Simulation summary

Calculations on holes in Pt3Ge (space group I4/mcm) with HSE06 + spin-orbit coupling yield a 300 K Seebeck coefficient when doped to 1e+18 carriers per cubic centimeter of 50 uV/K, a 300 K Seebeck coefficient when doped to 1e+19 carriers per cubic centimeter of 52 uV/K, a 300 K Seebeck coefficient when doped to 1e+20 carriers per cubic centimeter of 63 uV/K and a 300 K Seebeck coefficient when doped to 1e+21 carriers per cubic centimeter of 62 uV/K.
Calculations on hole carriers in weberite-type calcium pyroantimonate with HSE06 + spin-orbit coupling yield a 300 K Seebeck coefficient when doped to 1e+18 carriers per cubic centimeter of 670 uV/K, a 300 K Seebeck coefficient when doped to 1e+19 carriers per cubic centimeter of 472 uV/K, a 300 K Seebeck coefficient when doped to 1e+20 carriers per cubic centimeter of 279 uV/K and a 300 K Seebeck coefficient when doped to 1e+21 carriers per cubic centimeter of 113 uV/K.
Calculations on conduction electrons in tetragonal ZnGa₂GeN₄ (space group I4̄2m, #121) with HSE06 + spin-orbit coupling yield a 300 K Seebeck coefficient when doped to 1e+18 carriers per cubic centimeter of -290 uV/K, a 300 K Seebeck coefficient when doped to 1e+19 carriers per cubic centimeter of -118 uV/K and a 300 K Seebeck coefficient when doped to 1e+20 carriers per cubic centimeter of -31 uV/K.
With r2SCAN + spin-orbit coupling, we obtain for electrons in delafossite LaCuO2 (space group R-3m) a 300 K Seebeck coefficient when doped to 1e+18 carriers per cubic centimeter of -574 uV/K, a 300 K Seebeck coefficient when doped to 1e+19 carriers per cubic centimeter of -376 uV/K, a 300 K Seebeck coefficient when doped to 1e+20 carriers per cubic centimeter of -188 uV/K and a 300 K Seebeck coefficient when doped to 1e+21 carriers per cubic centimeter of -56 uV/K.
Calculations on hole carriers in tetragonal Mg₂ZnWN₄ (space group I4̄2m, #121) with HSE06 + spin-orbit coupling yield a 300 K Seebeck coefficient when doped to 1e+18 carriers per cubic centimeter of 677 uV/K, a 300 K Seebeck coefficient when doped to 1e+19 carriers per cubic centimeter of 479 uV/K, a 300 K Seebeck coefficient when doped to 1e+20 carriers per cubic centimeter of 289 uV/K and a 300 K Seebeck coefficient when doped to 1e+21 carriers per cubic centimeter of 122 uV/K.
With r2SCAN + spin-orbit coupling, we obtain for conduction electrons in orthorhombic BaAl₂Si₂ (space group Pnma, #62) (remark: The undoped crystal's own electrons and holes change the coefficient by 10 μV/K or more up to 10²⁰ per cm³ at 300 K, up to 10²⁰ at 600 K and up to 10²⁰ at 900 K, and the second set's often at heavier doping and lower temperature too. Those values, of which some even have their sign reversed, hang on the overlap, and on giving electrons and holes the same relaxation time. r2SCAN can close a real gap. HSE06 gives these bands no gap) a 300 K Seebeck coefficient when doped to 1e+18 carriers per cubic centimeter of 4 uV/K, a 300 K Seebeck coefficient when doped to 1e+19 carriers per cubic centimeter of 3 uV/K, a 300 K Seebeck coefficient when doped to 1e+20 carriers per cubic centimeter of -10 uV/K and a 300 K Seebeck coefficient when doped to 1e+21 carriers per cubic centimeter of -15 uV/K.
With r2SCAN + spin-orbit coupling, we obtain for conduction electrons in orthorhombic CsCu₂Cl₃ (space group Cmcm, #63) a 300 K Seebeck coefficient when doped to 1e+18 carriers per cubic centimeter of -380 uV/K, a 300 K Seebeck coefficient when doped to 1e+19 carriers per cubic centimeter of -192 uV/K and a 300 K Seebeck coefficient when doped to 1e+20 carriers per cubic centimeter of -58 uV/K.
Calculations on electrons in C6H6AgBF4N4 (space group Pc) with HSE06 + spin-orbit coupling yield a 300 K Seebeck coefficient when doped to 1e+18 carriers per cubic centimeter of -688 uV/K, a 300 K Seebeck coefficient when doped to 1e+19 carriers per cubic centimeter of -489 uV/K, a 300 K Seebeck coefficient when doped to 1e+20 carriers per cubic centimeter of -290 uV/K and a 300 K Seebeck coefficient when doped to 1e+21 carriers per cubic centimeter of -86 uV/K.
Calculations on conduction electrons in tetragonal BaHfN₂ (space group P4/nmm, #129) with HSE06 + spin-orbit coupling yield a 300 K Seebeck coefficient when doped to 1e+18 carriers per cubic centimeter of -456 uV/K, a 300 K Seebeck coefficient when doped to 1e+19 carriers per cubic centimeter of -258 uV/K, a 300 K Seebeck coefficient when doped to 1e+20 carriers per cubic centimeter of -75 uV/K and a 300 K Seebeck coefficient when doped to 1e+21 carriers per cubic centimeter of -31 uV/K.
Calculations on conduction electrons in orthorhombic Na₂YbCdSb₂ (space group Pmc2₁, #26) with r2SCAN + spin-orbit coupling (remark: The undoped crystal's own electrons and holes change the coefficient by 10 μV/K or more up to 10²⁰ per cm³ at 300 K, up to 10²⁰ at 600 K and up to 10²¹ at 900 K, and the second set's often at heavier doping and lower temperature too. Those values hang on the overlap, and on giving electrons and holes the same relaxation time. r2SCAN can close a real gap. HSE06 gives these bands a gap of 0.68 eV) yield a 300 K Seebeck coefficient when doped to 1e+18 carriers per cubic centimeter of -122 uV/K, a 300 K Seebeck coefficient when doped to 1e+19 carriers per cubic centimeter of -121 uV/K, a 300 K Seebeck coefficient when doped to 1e+20 carriers per cubic centimeter of -114 uV/K and a 300 K Seebeck coefficient when doped to 1e+21 carriers per cubic centimeter of -44 uV/K.
Calculations on hole carriers in monoclinic CsCOF₃ (caesium trifluoromethoxide) (space group P2₁/c, #14) with HSE06 + spin-orbit coupling (remark: The holes are so heavy that they may hop rather than move in bands, which the calculation assumes) yield a 300 K Seebeck coefficient when doped to 1e+18 carriers per cubic centimeter of 808 uV/K, a 300 K Seebeck coefficient when doped to 1e+19 carriers per cubic centimeter of 610 uV/K, a 300 K Seebeck coefficient when doped to 1e+20 carriers per cubic centimeter of 411 uV/K and a 300 K Seebeck coefficient when doped to 1e+21 carriers per cubic centimeter of 214 uV/K.
With HSE06 + spin-orbit coupling, we obtain for conduction electrons in orthorhombic Ca₃Ga₂As₄ (space group Pnnm, #58) a 300 K Seebeck coefficient when doped to 1e+18 carriers per cubic centimeter of -260 uV/K, a 300 K Seebeck coefficient when doped to 1e+19 carriers per cubic centimeter of -145 uV/K, a 300 K Seebeck coefficient when doped to 1e+20 carriers per cubic centimeter of -111 uV/K and a 300 K Seebeck coefficient when doped to 1e+21 carriers per cubic centimeter of -16 uV/K.